Computed values

## beta-Ga2Se3 (#9)
PBE0 results
computed largest gap near EF: 2.795 eV
computed ε(lowest unoccupied) − ε(highest occupied): 2.795 eV
observed: band gap 2.04 eV (β, 77 K, indirect, electroabsorption)

## MoW2N3 (#155), neutral B interstitial, 24-atom supercell, referenced to the pure elements
r2SCAN results
remark: doubtful
formation enthalpy: 3.1 eV

## Hf3Si2 (#127), (100) surface, 10.5 Å thick layer
LDA results
remark: doubtful: it includes the strain energy of another functional's geometry
specific surface energy: 2.7 J/m²

## Li2O (Fm-3m), (110) surface, 13.1 Å film
HSE06@PBE results
computed electronic band gap: 4.9 eV
observed: bulk Li2O (Fm-3m): band gap 8.0 eV (single crystal)

## Nb4C3 (#166)
r2SCAN results
V/N: 13 Å3/atom

## CuPt-type InGaP2, (11-20) surface, 10.0 Å thick layer
HSE06@PBE results
computed smallest direct gap: 1.998 eV
observed: bulk InGaP2 (R3m): band gap 1.8 eV (spontaneously ordered sample, approximate value)

## Na2Cu2TeO6 (#12), neutral Cu vacancy, 33-atom supercell, referenced to the pure elements
PET-OMat-S (machine-learned potential) results
formation enthalpy: 1.5 eV

## WTaN2 (#187)
PBE results
N(E) within ~0.4 eV of EF: 0.392 states/eV per atom

## WP2 (Cmc21)
r2SCAN results
heat of formation: -0.4 eV/atom

## LaCu3Ni2 (Cmmm)
PBE results
N(E) within ~0.4 eV of EF: 0.476 states/eV per atom

## MnP-type RuP, (100) surface, 8.2 Å thick layer
PBEsol results
computed electronic band gap: 0.0 eV

## PtNiGe2 (#11), (010) surface, 5.4 Å thick layer
PBEsol results
N(E) within ~0.2 eV of EF: 0.542 states/eV per atom

## Bi2Te3 (#166), 2D sheet, layer count 2
TPSS results
electron affinity: 4.4 eV
observed: Bi2Te3 (R-3m): electron affinity 5.2 eV

## Mg2HgS2Se (#156), Sb incorporated on the Se sublattice, on 1 of 4 sublattice sites
TPSS results
remark: doubtful: the moment doesn't fit the electron count, so bands are partly filled on this k-mesh
computed largest gap near EF: 0.393 eV
computed ε(lowest unoccupied) − ε(highest occupied): 0.000 eV

## PbSnSSe (R3m), (11-20) surface, 12.8 Å film
PBE results
E_vac − E_VBM: 4.5 eV

## α-cristobalite-like CO2, (100) surface, 4.1 Å thick layer
PBE results
avg. NN distance rNN: 1.250 Å
film thickness t from the outermost nuclear positions: 5.185 Å
shortest interatomic distance: 1.193 Å

## MgZnO2 (#156), Al incorporated on the Zn sublattice (site 2 of 2), on 1 of 8 sublattice sites
LDA+U results
computed largest gap near EF: 1.796 eV
computed ε(lowest unoccupied) − ε(highest occupied): 0.000 eV
observed: Mg0.5Zn0.5O (alloy): band gap 4.5 eV (film)

## GaAl3B2N6 (Cm)
LDA results
computed largest gap near EF: 4.077 eV
computed ε(lowest unoccupied) − ε(highest occupied): 4.077 eV

## ZrTi2 (#191), (10-10) surface, 8.1 Å thick layer
PBEsol results
N(E) within ~0.2 eV of EF: 1.728 states/eV per atom

## Mo4S2AsTe5 (P3m1), far pair
r²SCAN+rVV10 results
unit-cell edge length a: 6.838 Å
cell parameter along the c axis: 13.47 Å
closest separation of the As atom pair: 5.382 Å

## zinc-blende ZnTe, As incorporated on the Te sublattice, on 1 of 16 sublattice sites
PBEsol results
computed largest gap near EF: 1.237 eV
computed ε(lowest unoccupied) − ε(highest occupied): 0.000 eV
observed: undoped ZnTe (cubic, F-43m): band gap 2.25 eV (300 K)

## HfSnO4 (P-3m1), N substituting for O (next to 3 Sn), 1 in 16
PBEsol results
remark: doubtful: it includes the strain energy of another functional's geometry
substitution energy E_sub: 4.3 eV

## CoNiAl2 (#123), (110) surface, 5.9 Å thick layer
LDA results
specific surface energy: 2.2 J/m²

## RuCuAl4 (I422), (100) surface, 11.9 Å film
LDA results
work function φ: 4.2 eV

## ZnAg3 (P63/mmc), (0001) surface, 9.3 Å film
r2SCAN results
remark: doubtful
work function φ: 4.6 eV

## ZnSnP2 (#115), neutral P-on-Zn antisite defect, 32-atom supercell, referenced to the pure elements
PBE results
formation enthalpy: 3.0 eV

## HfTi3O8 (#21)
PBEsol results
unit-cell edge length a: 5.397 Å
b: 9.840 Å
cell parameter along the c axis: 5.403 Å

## GeHfO4 (#216), Ga incorporated on the Hf sublattice, on 1 of 4 sublattice sites
PBEsol results
remark: doubtful
substitution energy E_sub: 7.2 eV

## Cd (I4/mmm), (001) surface, 13.0 Å film
WC results
remark: doubtful: it includes the strain energy of another functional's geometry
specific surface energy: 0.9 J/m²
observed: Cd (phase not stated): mean surface energy 0.67 J/m² (573 K)

## rhombohedral Sb (R-3m)
HSE06 results
computed electronic band gap: 0.0 eV
observed: Sb (amorphous): band gap 0.1 eV

## InGaSb2 (P3m1), (11-20) surface, 4.4 Å film
PBEsol results
computed electronic band gap: 1.3 eV
observed: bulk Ga0.5In0.5Sb (alloy, F-43m): band gap 0.34 eV

## NiTiCl6 (R3), sheet, 2 layers
LDA results
cleavage energy: 0.3 J/m²